Calculated properties

amorphous In-Ga-O with In:Ga = 1:1, O atom (bonded to 2 Ga; to 3 Ga without the defect; 2.64 Å from the defect) at an O vacancy holding one H (charge -1; as H on metal; the missing O was bonded to 2 In and 2 Ga; nearest metals Ga at 2.3 Å, In at 2.3 Å, Ga at 2.5 Å, In at 2.7 Å and Ga at 2.8 Å) by r²SCAN (remark: not checked against measurements; a learned potential made the glass; it may ionize in a larger cell; metals trap two of the electrons, and in HSE06 such forms are almost never as stable as charge +1; without the cell's charged background, about 0.2 eV higher per unit of positive charge; with the core hole its sign may differ) => O 1s XPS binding energy shift (initial-state approximation) referenced to the mean of all O sites in the defect-free film -0.21 eV, defect-induced initial-state shift in the O 1s binding energy of the same atom -0.37 eV
amorphous In-Ga-Zn oxide (In:Ga:Zn = 1:2:1), O atom (bonded to 1 In and 2 Ga; 2.96 Å from the defect) at interstitial H (charge -1; as a hydroxyl; nearest metals In at 2.6 Å, In at 2.6 Å, Ga at 2.7 Å, Ga at 2.8 Å and Ga at 3.0 Å) by r²SCAN (remark: not checked against measurements; a learned potential made the glass; metals trap two of the electrons, and in HSE06 such forms are almost never as stable as charge +1; includes a lasting rearrangement of the glass; without the cell's charged background, about 0.2 eV higher per unit of positive charge; with the core hole its sign may differ) => O 1s XPS binding energy shift (initial-state approximation) referenced to the mean of all O sites in the defect-free film 0.49 eV, defect-induced initial-state shift in the O 1s binding energy of the same atom 0.66 eV
In-Ga-Zn oxide (amorphous, 2:1:2 metal atomic ratio), O atom (bonded to 2 In and 1 Ga; 3.09 Å from the defect) at an O vacancy (charge +2; the missing O was bonded to 1 In, 1 Ga and 1 Zn; nearest metals Zn at 2.7 Å, Zn at 2.7 Å, Ga at 2.8 Å, In at 3.1 Å and Ga at 3.6 Å) by r²SCAN (remark: not checked against measurements; a learned potential made the glass; includes a lasting rearrangement of the glass; without the cell's charged background, about 0.2 eV higher per unit of positive charge; with the core hole its sign may differ) => O 1s XPS binding energy shift (initial-state approximation) referenced to the mean of all O sites in the defect-free film 0.25 eV, defect-induced initial-state shift in the O 1s binding energy of the same atom -0.27 eV
a-InGaZnO4 obtained at a quenching rate of 270 K ps⁻¹, O atom (bonded to 2 In and 1 Ga; 2.49 Å from the defect) at an O vacancy (charge +2; the missing O was bonded to 1 In and 2 Ga; nearest metals Ga at 2.0 Å, In at 2.1 Å, In at 2.8 Å, Ga at 3.0 Å and Ga at 3.1 Å) by r²SCAN (remark: not checked against measurements; a learned potential made the glass; without the cell's charged background, about 0.2 eV higher per unit of positive charge; with the core hole its sign may differ) => O 1s XPS binding energy shift (initial-state approximation) referenced to the mean of all O sites in the defect-free film 0.24 eV, defect-induced initial-state shift in the O 1s binding energy of the same atom 0.30 eV
amorphous In-Zn oxide (In:Zn = 5:1), O atom (bonded to 4 In; 2.99 Å from the defect) at an O vacancy (charge +2; the missing O was bonded to 3 In; nearest metals In at 2.2 Å, In at 2.4 Å, In at 2.7 Å, Zn at 2.9 Å and In at 3.4 Å) by r²SCAN (remark: not checked against measurements; a learned potential made the glass; without the cell's charged background, about 0.2 eV higher per unit of positive charge; with the core hole its sign may differ) => O 1s XPS binding energy shift (initial-state approximation) referenced to the mean of all O sites in the defect-free film 0.26 eV, defect-induced initial-state shift in the O 1s binding energy of the same atom -0.03 eV
amorphous Ga-Zn oxide (Ga:Zn = 1:2), O atom (bonded to 1 Ga and 3 Zn; to 1 Ga and 2 Zn without the defect; 3.48 Å from the defect) at an O vacancy holding one H (charge -1; as H on metal; the missing O was bonded to 3 Ga; nearest metals Ga at 1.5 Å, Ga at 1.9 Å, Ga at 2.0 Å, Zn at 2.5 Å and Zn at 3.4 Å) by r²SCAN (remark: not checked against measurements; a learned potential made the glass; it may ionize in a larger cell; metals trap two of the electrons, and in HSE06 such forms are almost never as stable as charge +1; without the cell's charged background, about 0.2 eV higher per unit of positive charge; with the core hole its sign may differ) => O 1s XPS binding energy shift (initial-state approximation) referenced to the mean of all O sites in the defect-free film -0.13 eV, defect-induced initial-state shift in the O 1s binding energy of the same atom 0.30 eV
In-Ga-Zn oxide (amorphous, 1:4:1 metal atomic ratio), O atom (bonded to 2 Ga and 1 Zn; 2.56 Å from the defect) at interstitial H (charge -1; as H on metal; nearest metals Ga at 1.7 Å, Zn at 1.8 Å, Ga at 2.8 Å, Ga at 3.0 Å and Ga at 3.1 Å) by r²SCAN (remark: not checked against measurements; a learned potential made the glass; usually not the lowest form at this charge; without the cell's charged background, about 0.2 eV higher per unit of positive charge; with the core hole its sign may differ) => O 1s XPS binding energy shift (initial-state approximation) referenced to the mean of all O sites in the defect-free film -0.32 eV, defect-induced initial-state shift in the O 1s binding energy of the same atom -0.23 eV
In-Ga-Zn oxide (amorphous, 3:1:1 metal atomic ratio), O atom (bonded to 2 In, 1 Ga and 1 Zn; 3.54 Å from the defect) at an O vacancy (charge +2; the missing O was bonded to 2 In and 2 Zn; nearest metals Zn at 2.1 Å, In at 2.2 Å, In at 2.4 Å, Zn at 3.1 Å and In at 3.8 Å) by r²SCAN (remark: not checked against measurements; a learned potential made the glass; without the cell's charged background, about 0.2 eV higher per unit of positive charge; with the core hole its sign may differ) => O 1s XPS binding energy shift (initial-state approximation) referenced to the mean of all O sites in the defect-free film 0.41 eV, defect-induced initial-state shift in the O 1s binding energy of the same atom -0.07 eV
amorphous In-Zn-O with In:Zn = 2:1, O atom (bonded to 2 In and 1 Zn; 3.56 Å from the defect) at an O vacancy with one H 4.4 Å away (charge -1; as H on metal; the missing O was bonded to 2 In and 2 Zn; the metals nearest to the vacant site are In at 1.8 Å, In at 2.0 Å, Zn at 2.2 Å, Zn at 3.2 Å and In at 3.5 Å) by r²SCAN (remark: not checked against measurements; a learned potential made the glass; the structure isn't a minimum in HSE06; it may ionize in a larger cell; metals trap two of the electrons, and in HSE06 such forms are almost never as stable as charge +1; without the cell's charged background, about 0.2 eV higher per unit of positive charge; with the core hole its sign may differ) => O 1s XPS binding energy shift (initial-state approximation) referenced to the mean of all O sites in the defect-free film -0.20 eV, defect-induced initial-state shift in the O 1s binding energy of the same atom -0.09 eV
amorphous In-Ga-Zn oxide (In:Ga:Zn = 5:1:3), O atom (bonded to 1 In and 3 Zn; 3.59 Å from the defect) at an O vacancy with one H 3.7 Å away (charge +1; as H on metal; the missing O was bonded to 3 In and 1 Zn; the metals nearest to the vacant site are Zn at 1.6 Å, In at 2.1 Å, In at 2.6 Å, Zn at 3.0 Å and In at 3.0 Å) by r²SCAN (remark: not checked against measurements; a learned potential made the glass; without the cell's charged background, about 0.2 eV higher per unit of positive charge; with the core hole its sign may differ) => O 1s XPS binding energy shift (initial-state approximation) referenced to the mean of all O sites in the defect-free film -0.12 eV, defect-induced initial-state shift in the O 1s binding energy of the same atom -0.35 eV
In-Ga-Zn oxide (amorphous, 2:3:1 metal atomic ratio), O atom (of a hydroxyl; neighbours Ga at 1.94 Å (which has 5 O), Zn at 2.04 Å (6 O); H at 0.981 Å; 0.98 Å from the defect) at interstitial H (charge -1; as a hydroxyl; nearest metals Ga at 2.4 Å, Zn at 2.6 Å, In at 2.8 Å, Ga at 3.0 Å and Ga at 3.1 Å) by r²SCAN (remark: not checked against measurements; a learned potential made the glass; metals trap two of the electrons, and in HSE06 such forms are almost never as stable as charge +1; includes a lasting rearrangement of the glass; without the cell's charged background, about 0.2 eV higher per unit of positive charge; with the core hole its sign may differ) => O 1s XPS binding energy shift (initial-state approximation) referenced to the mean of all O sites in the defect-free film 0.04 eV, defect-induced initial-state shift in the O 1s binding energy of the same atom 0.61 eV
In-Ga-Zn oxide (amorphous, 3:2:1 metal atomic ratio), O atom (bonded to 3 In; 3.70 Å from the defect) at an O vacancy (charge 0; the missing O was bonded to 1 In, 2 Ga and 1 Zn; nearest metals Ga at 1.8 Å, In at 1.8 Å, Zn at 2.5 Å, Ga at 2.5 Å and Ga at 3.5 Å) by r²SCAN (remark: not checked against measurements; a learned potential made the glass; with the core hole its sign may differ) => O 1s XPS binding energy shift (initial-state approximation) referenced to the mean of all O sites in the defect-free film -0.12 eV, defect-induced initial-state shift in the O 1s binding energy of the same atom -0.18 eV
In-Ga-Zn oxide (amorphous, 4:1:1 metal atomic ratio), O atom (bonded to 3 In and 1 Zn; to 3 In without the defect; 3.19 Å from the defect) at an O vacancy (charge +2; the missing O was bonded to 3 In; nearest metals In at 2.3 Å, In at 2.5 Å, In at 2.8 Å, In at 3.0 Å and In at 3.1 Å) by r²SCAN (remark: not checked against measurements; a learned potential made the glass; without the cell's charged background, about 0.2 eV higher per unit of positive charge; with the core hole its sign may differ) => O 1s XPS binding energy shift (initial-state approximation) referenced to the mean of all O sites in the defect-free film -0.18 eV, defect-induced initial-state shift in the O 1s binding energy of the same atom 0.17 eV
amorphous Ga-Zn-O with Ga:Zn = 1:1, O atom (bonded to 2 Ga and 1 Zn; 3.84 Å from the defect) at interstitial H (charge -1; as H on metal; nearest metals Zn at 1.7 Å, Zn at 1.8 Å, Ga at 3.0 Å, Ga at 3.1 Å and Ga at 3.1 Å) by r²SCAN (remark: not checked against measurements; a learned potential made the glass; usually not the lowest form at this charge; without the cell's charged background, about 0.2 eV higher per unit of positive charge; with the core hole its sign may differ) => O 1s XPS binding energy shift (initial-state approximation) referenced to the mean of all O sites in the defect-free film -0.27 eV, defect-induced initial-state shift in the O 1s binding energy of the same atom -0.13 eV
amorphous In-Ga-Zn oxide (In:Ga:Zn = 1:1:2), O atom (bonded to 2 In and 1 Ga; to 1 In, 1 Ga and 1 Zn without the defect; 3.98 Å from the defect) at an O vacancy (charge +2; the missing O was bonded to 2 In and 2 Zn; nearest metals Zn at 2.3 Å, In at 2.3 Å, In at 2.4 Å, Zn at 2.9 Å and Zn at 3.2 Å) by r²SCAN (remark: not checked against measurements; a learned potential made the glass; includes a lasting rearrangement of the glass; without the cell's charged background, about 0.2 eV higher per unit of positive charge; with the core hole its sign may differ) => O 1s XPS binding energy shift (initial-state approximation) referenced to the mean of all O sites in the defect-free film -0.35 eV, defect-induced initial-state shift in the O 1s binding energy of the same atom -0.08 eV
amorphous Ga-Zn oxide (Ga:Zn = 2:1), O atom (bonded to 2 Ga and 1 Zn; 3.48 Å from the defect) at an O vacancy (charge 0; the missing O was bonded to 2 Ga and 2 Zn; nearest metals Zn at 1.6 Å, Zn at 1.6 Å, Ga at 1.9 Å, Ga at 2.5 Å and Ga at 3.5 Å) by r²SCAN (remark: not checked against measurements; a learned potential made the glass; with the core hole its sign may differ) => O 1s XPS binding energy shift (initial-state approximation) referenced to the mean of all O sites in the defect-free film 0.37 eV, defect-induced initial-state shift in the O 1s binding energy of the same atom -0.13 eV
amorphous In-Zn oxide (In:Zn = 1:3), O atom (bonded to 2 In and 2 Zn; 3.91 Å from the defect) at an O vacancy with one H 3.9 Å away (charge -1; as H on metal; the missing O was bonded to 1 In and 3 Zn; the metals nearest to the vacant site are Zn at 1.5 Å, Zn at 1.7 Å, Zn at 1.8 Å, Zn at 2.6 Å and Zn at 2.9 Å) by r²SCAN (remark: not checked against measurements; a learned potential made the glass; metals trap two of the electrons, and in HSE06 such forms are almost never as stable as charge +1; without the cell's charged background, about 0.2 eV higher per unit of positive charge; with the core hole its sign may differ) => O 1s XPS binding energy shift (initial-state approximation) referenced to the mean of all O sites in the defect-free film -0.39 eV, defect-induced initial-state shift in the O 1s binding energy of the same atom -0.32 eV
amorphous Ga-Zn oxide (Ga:Zn = 5:1), O atom (bonded to 3 Ga; 3.57 Å from the defect) at an O vacancy (charge +2; the missing O was bonded to 3 Ga; nearest metals Ga at 2.0 Å, Ga at 2.2 Å, Ga at 2.2 Å, Ga at 3.1 Å and Ga at 3.6 Å) by r²SCAN (remark: not checked against measurements; a learned potential made the glass; without the cell's charged background, about 0.2 eV higher per unit of positive charge; with the core hole its sign may differ) => O 1s XPS binding energy shift (initial-state approximation) referenced to the mean of all O sites in the defect-free film 0.46 eV, defect-induced initial-state shift in the O 1s binding energy of the same atom 1.03 eV
amorphous In-Ga-Zn oxide (In:Ga:Zn = 5:1:6), O atom (bonded to 4 In; 2.67 Å from the defect) at an O vacancy holding one H (charge -1; as H on metal; the missing O was bonded to 2 In and 2 Zn; nearest metals Zn at 2.0 Å, In at 2.0 Å, Zn at 2.2 Å, In at 2.4 Å and Zn at 3.1 Å) by r²SCAN (remark: not checked against measurements; a learned potential made the glass; it may ionize in a larger cell; metals trap two of the electrons, and in HSE06 such forms are almost never as stable as charge +1; without the cell's charged background, about 0.2 eV higher per unit of positive charge; with the core hole its sign may differ) => O 1s XPS binding energy shift (initial-state approximation) referenced to the mean of all O sites in the defect-free film -0.34 eV, defect-induced initial-state shift in the O 1s binding energy of the same atom -0.13 eV
amorphous In-Zn oxide (In:Zn = 1:2), O atom (bonded to 1 In and 3 Zn; 2.74 Å from the defect) at an O vacancy holding one H (charge +1; as H on metal; the missing O was bonded to 2 In and 2 Zn; nearest metals Zn at 1.9 Å, In at 2.1 Å, In at 2.2 Å, Zn at 2.7 Å and Zn at 3.4 Å) by r²SCAN (remark: not checked against measurements; a learned potential made the glass; includes a lasting rearrangement of the glass; without the cell's charged background, about 0.2 eV higher per unit of positive charge; with the core hole its sign may differ) => O 1s XPS binding energy shift (initial-state approximation) referenced to the mean of all O sites in the defect-free film 0.17 eV, defect-induced initial-state shift in the O 1s binding energy of the same atom 0.21 eV
In-Ga-Zn oxide (amorphous, 10:1:1 metal atomic ratio), O atom (bonded to 2 In and 1 Ga; 2.83 Å from the defect) at an O vacancy holding one H (charge +1; as H on metal; the missing O was bonded to 3 In and 1 Ga; nearest metals Ga at 1.9 Å, In at 2.3 Å, In at 2.5 Å, In at 2.8 Å and In at 3.5 Å) by r²SCAN (remark: not checked against measurements; a learned potential made the glass; without the cell's charged background, about 0.2 eV higher per unit of positive charge; with the core hole its sign may differ) => O 1s XPS binding energy shift (initial-state approximation) referenced to the mean of all O sites in the defect-free film 0.09 eV, defect-induced initial-state shift in the O 1s binding energy of the same atom 0.06 eV
amorphous form of In2O3, O atom (bonded to 3 In; 3.40 Å from the defect) at interstitial H (charge -1; as a hydroxyl; nearest metals In at 2.6 Å, In at 2.7 Å, In at 2.7 Å, In at 2.8 Å and In at 2.9 Å) by r²SCAN (remark: not checked against measurements; a learned potential made the glass; it may ionize in a larger cell; metals trap two of the electrons, and in HSE06 such forms are almost never as stable as charge +1; includes a lasting rearrangement of the glass; without the cell's charged background, about 0.2 eV higher per unit of positive charge; with the core hole its sign may differ) => O 1s XPS binding energy shift (initial-state approximation) referenced to the mean of all O sites in the defect-free film -0.79 eV, defect-induced initial-state shift in the O 1s binding energy of the same atom -0.16 eV
amorphous In-Zn-O with In:Zn = 1:1, O atom (bonded to 4 Zn; 2.88 Å from the defect) at an O vacancy holding two H (charge 0; as two H on metals; the missing O was bonded to 3 In; nearest metals In at 1.9 Å, In at 2.3 Å, In at 2.4 Å, Zn at 3.2 Å and Zn at 3.3 Å) by r²SCAN (remark: not checked against measurements; a learned potential made the glass; includes a lasting rearrangement of the glass; with the core hole its sign may differ) => O 1s XPS binding energy shift (initial-state approximation) referenced to the mean of all O sites in the defect-free film 0.05 eV, defect-induced initial-state shift in the O 1s binding energy of the same atom -0.36 eV
amorphous In-Ga-O with In:Ga = 1:5, O atom (bonded to 1 In and 2 Ga; 3.75 Å from the defect) at an O vacancy holding one H (charge +1; as H on metal; the missing O was bonded to 1 In and 2 Ga; nearest metals Ga at 1.6 Å, Ga at 2.0 Å, In at 2.5 Å, Ga at 3.3 Å and Ga at 3.6 Å) by r²SCAN (remark: not checked against measurements; a learned potential made the glass; without the cell's charged background, about 0.2 eV higher per unit of positive charge; with the core hole its sign may differ) => O 1s XPS binding energy shift (initial-state approximation) referenced to the mean of all O sites in the defect-free film 0.12 eV, defect-induced initial-state shift in the O 1s binding energy of the same atom 0.05 eV